{"compound": "zincblende Si0.5Ge0.5", "space_group": "F-43m, cubic", "system": "vacancy–fluorine complex (V(Ge)–F(i)), an ordered alloy, charge -1, spin 1, about Cs symmetry, nucleus: Ge with 3 Si at 2.39 to 2.42 Å, with the most spin, mean of 3 alike", "method": "HSE06", "remark": "the isotropic part lacks core polarization", "⁷³Ge A-tensor principal component with the smallest absolute value [MHz]": -110, "⁷³Ge hyperfine principal value A2 (ordered by magnitude) [MHz]": -110, "⁷³Ge principal hyperfine coupling constant (largest in magnitude) [MHz]": -132}